1. EtNH2 adsorbed on bare cubic TaN(100), distorted, coverage 0.65 × 10¹⁴ cm⁻², molecular state: rev-vdW-DF2 (remark: the thin slab distorts; the surface is metastable, as it has a lower form) shortest bond length between an N atom of the adsorbate and an Ta atom of the surface 2.29 Å
2. NH$_{3}$ on the Si-terminated (10$\bar{1}$2) surface of TaSi$_{2}$: rev-vdW-DF2 closest N(ads)–Ta(surf) contact 2.37 Å, maximum N-H bond length within the adsorbate 1.03 Å